DFT results

FeIr3 (space group P63/mmc) by LDA, by the generalised Bloch theorem -> spin-spiral wavelength λ (generalised Bloch theorem) 8 Å
tetragonal RaCu$_{2}$O$_{3}$ (space group I4$_{1}$/amd) by LDA+U, by the generalised Bloch theorem -> spin-spiral wavelength λ (generalised Bloch theorem) 10 Å